Calculated properties

transition-state theory on rev-vdW-DF2//r2SCAN+rVV10 (no better than guessing on published processes) predicts that the initial uptake of MoO2Cl2 after the inhibitor acetylacetone (enol) (100 Pa; a full layer wherever it stays) on uncovered Mo(110) compared with hydroxyl-covered monoclinic ZrO2(-111), bridging OH density 4.5 nm⁻² (partial pressure of the precursor: 10 Pa) (remark: this method missed its lab check on sticking probabilities; first steps on ideal surfaces, not a film's selectivity; this approach missed its lab check on selectivity; uptake on Mo(110) is rough; uptake on ZrO2 may be too low) has an orders of magnitude by which uptake on Mo(110) is faster than on ZrO2 at 400 °C of 3.2.